First-principles data

gaseous SnMe(NH2)2 (name: diamido(methyl)tin) was studied in ωB97M-V without VV10//ωB97X-D3(BJ) (remark: not checked against measurements), where its mean static electronic polarisability equals 12.1 Å³.
gaseous ZrF3(OH) (name: trifluoro(hydroxo)zirconium) was studied in ωB97M-V without VV10//ωB97X-D3(BJ) (remark: not checked against measurements), where its mean static electronic polarisability equals 5.96 Å³.
Within ωB97M-V without VV10//ωB97X-D3(BJ), gaseous GeCl3(NEtMe) (name: trichloro(ethylmethylamino)germane) (remark: not checked against measurements) is found to have a mean static electronic polarisability of 17.2 Å³.
Within ωB97M-V without VV10//ωB97X-D3(BJ), gaseous SnMe3(iPr) (name: isopropyltrimethyltin) (remark: not checked against measurements) is found to have a mean static electronic polarisability of 17.4 Å³.